Computed values

When a Ga atom (bonded to 4 O; 3.99 Å from the defect) at interstitial H (charge -1; as H on metal; nearest metals Zn at 1.6 Å, Zn at 1.7 Å, Ga at 3.7 Å, In at 3.8 Å and Zn at 3.9 Å) in low-density amorphous InGaZnO$_{4}$ (4.75 g/cm³) is calculated with r²SCAN (remark: not checked against measurements; a learned potential made the glass; usually not the lowest form at this charge; includes a lasting rearrangement of the glass; without the cell's charged background, about 0.2 eV higher per unit of positive charge; with the core hole its sign may differ), the initial-state Ga 1s binding-energy shift (relative to its element's mean in the defect-free film) is 0.04 eV and the initial-state Ga 1s binding-energy shift (relative to the same atom without the defect) is -0.03 eV.